Computed values

| compound | symmetry | case | functional | remark | defect formation enthalpy ΔH$_f$ [eV] | expt. |
|---|---|---|---|---|---|---|
| beta-germanium nitride | - | neutral vacant nitrogen site (site 1 of 2), 42-atom supercell, Ge-rich conditions | DFT (PBEsol) | doubtful: it includes the strain energy of another functional's geometry | 2.51 | - |
| Si$_7$C | No. 215 | neutral silicon-on-carbon antisite, 32-atom supercell, Si-rich conditions | DFT (PBE) | - | -0.09 | - |
| β-tin telluride | - | neutral vacant tellurium site, 32-atom supercell, Te-rich conditions | DFT (PBEsol) | doubtful | 2.07 | - |
| Pt3Al | P4/mbm | neutral Al vacancy, 32-atom cell, Pt-rich | MACE-MPA-0 (machine-learned potential) | - | 0.75 | - |
| YPtCu$_4$ | No. 216 | neutral vacant yttrium site, 24-site supercell, all Δμ = 0 relative to the elemental phases | PBE+rVV10L | doubtful: it includes the strain energy of another functional's geometry | 3.45 | - |
| ordered Ge$_{0.75}$Si$_{0.25}$ | No. 166 | neutral germanium-on-silicon antisite, biaxially strained by +1% in the (0001) plane ({111} in cubic notation), cell of 32 atoms, germanium-rich conditions | WC | doubtful: it includes the strain energy of another functional's geometry | 0.04 | - |
| SrAl$_2$Si$_2$ | No. 164 | neutral aluminum-on-silicon antisite, 30-site supercell, all Δμ = 0 relative to the elemental phases | DFT (PBE) | - | 1.18 | - |
| C49 zirconium disilicide | - | neutral vacant zirconium site, 30-atom supercell, Si-rich conditions | PET-OMAD-S (machine-learned potential) | - | 1.61 | - |
| YAuO$_2$ | No. 194 | neutral yttrium-on-gold antisite, biaxially strained by -1.5% in the (0001) plane, supercell of 32 atoms, pure-element chemical potentials | DFT (r2SCAN) | doubtful: it includes the strain energy of another functional's geometry | -2.57 | - |
| B2 cobalt aluminide | No. 221 | neutral vacant aluminum site, 32-atom supercell, Al-rich conditions | SevenNet-0 (machine-learned potential) | - | 3.34 | - |
| W2Mo2Se7Te | Pm | neutral Se-on-W antisite (next to 5 Se and 1 Te), 24-atom cell, from the pure elements | PBE+D3(BJ) | - | 4.35 | - |
| Ta$_2$NbN$_3$ | No. 174 | neutral tantalum-on-niobium antisite, 36-site supercell, all Δμ = 0 relative to the elemental phases | DFT-LDA | - | 0.01 | - |
| TiSn2Se6 | P-3m1 | neutral F interstitial, 36-atom cell, from the pure elements | PBE+D3(BJ) | doubtful: the cell, or its vacuum, may be too small for this result | -1.58 | - |
| PtNiSi$_2$ | No. 99 | neutral vacant silicon site (next to 4 Ni, 2 Pt and 4 Si), 32-site supercell, all Δμ = 0 relative to the elemental phases | MACE-MPA-0 (machine-learned potential) | - | 1.19 | - |
| NbP | I41md | neutral P vacancy, under +1% of biaxial strain in the (001) plane, 36-atom cell, P-rich | DFT (r2SCAN) | doubtful | 4.26 | - |
| Hf$_3$InN$_4$ | No. 221 | neutral vacant hafnium site, 32-site supercell, all Δμ = 0 relative to the elemental phases | DFT (PBE) | doubtful | 1.44 | - |
| β-tin Si | I41/amd | neutral Si vacancy, 32-atom cell, from the pure elements | GFN1-xTB (tight binding) | - | 0.33 | Si (Fd-3m): vacancy formation energy = 4 eV (high-purity bulk, annealed in hydrogen) |
| Al$_2$Cu | No. 164 | neutral copper-on-aluminum antisite, 27-atom supercell, Al-rich conditions | DFT (PBEsol) | doubtful | 0.45 | - |
| fluorite-type cobalt disilicide | - | neutral vacant cobalt site, 24-atom supercell, Co-rich conditions | DFT (PBEsol) | doubtful: it includes the strain energy of another functional's geometry | 2.79 | - |
| HfNCl (hafnium nitride chloride) | No. 59 | neutral chlorine-on-nitrogen antisite, 24-site supercell, all Δμ = 0 relative to the elemental phases | DFT-LDA | doubtful: it includes the strain energy of another functional's geometry | 2.05 | - |
| ordered RbLiSe$_{0.5}$S$_{0.5}$ | No. 11 | neutral selenium self-interstitial, 24-site supercell, all Δμ = 0 relative to the elemental phases | DFT (PBEsol) | - | 1.03 | - |
| NiS (nickel(II) sulfide) | No. 131 | neutral vacant sulfur site, 32-atom supercell, S-rich conditions | DFT (PBE) | - | 2.40 | - |
| ZnSiN$_2$ (zinc silicon nitride) | No. 160 | neutral nitrogen self-interstitial, 28-site supercell, all Δμ = 0 relative to the elemental phases | DFT (PBE) | - | 2.58 | - |
| TiNbAl$_6$ | No. 12 | neutral vacant aluminum site (next to 8 Al, 3 Nb and 1 Ti), 24-site supercell, all Δμ = 0 relative to the elemental phases | DFT (PBEsol) | - | 2.87 | - |
| Ca2Mg4AsBi3 | P3m1 | neutral Mg-on-Ca antisite (6-fold site), 30-atom cell, from the pure elements | PET-OMat-S+D3(BJ) (machine-learned potential) | - | 1.87 | - |
| CoSbS (cobalt antimony sulfide) | No. 198 | neutral sulfur-on-cobalt antisite, 24-site supercell, all Δμ = 0 relative to the elemental phases | DFT-LDA | doubtful: it includes the strain energy of another functional's geometry | 1.32 | - |
| Hg (mercury) | No. 191 | neutral lattice vacancy (14-fold site), 27-site supercell, all Δμ = 0 relative to the elemental phases | DFT-LDA | doubtful: it includes the strain energy of another functional's geometry | 0.40 | - |
| Nb2Mo4IrPt | Pm | neutral Nb vacancy (site 1 of 2), 32-atom cell, from the pure elements | r2SCAN+D3(BJ) | doubtful: it includes the strain energy of another functional's geometry | 3.33 | - |
| BiSb3S2Te4 | P1 | neutral Te-on-S antisite (3-fold site), 30-atom cell, from the pure elements | MACE-MPA-0 (machine-learned potential) | doubtful: it relaxed to a cell whose proportions differ from the given one's by over 8% | 0.08 | - |
| ordered W$_{0.5}$Mo$_{0.5}$S$_{0.5}$Te$_{1.5}$ | No. 156 | neutral vacant tellurium site (site 3 of 3), 24-site supercell, all Δμ = 0 relative to the elemental phases | rVV10 | - | 2.37 | - |
| B3 zinc oxide | - | neutral vacant zinc site, 32-atom supercell, Zn-rich conditions | DFT (PBE) | - | 5.25 | - |
| Zr$_3$Ag | No. 221 | neutral interstitial oxygen atom, 32-atom supercell, Zr-rich conditions | MACE-MPA-0 (machine-learned potential) | - | -5.17 | - |